| Crystal | Functional | Remark | Static dielectric constant |
|---|---|---|---|
| non-crystalline As12Sb25Se51S12 (at.%) | r2SCAN meta-GGA | - | 17.709 |
| non-crystalline In6Te76Se18 (at.%) | r2SCAN meta-GGA | - | 31.520 |
| non-crystalline As11Te89 (at.%) | r2SCAN meta-GGA | - | 35.077 |
| non-crystalline Ge47Sb17Te15Se21 (at.%) | r2SCAN meta-GGA | a learned potential made the glass | 23.314 |
| non-crystalline Bi2O3–SiO2 (33.3 mol% Bi2O3, 66.7 mol% SiO2) | r2SCAN meta-GGA | a learned potential made the glass | 13.961 |
| non-crystalline Sb25Se44S31 (at.%) | r2SCAN meta-GGA | - | 14.388 |
| amorphous Ta66Bi21Si13 oxide | r2SCAN meta-GGA | a learned potential made the glass | 20.232 |
| non-crystalline Bi2O3–Ta2O5 (52 mol% Bi2O3, 48 mol% Ta2O5) | r2SCAN meta-GGA | a learned potential made the glass | 27.599 |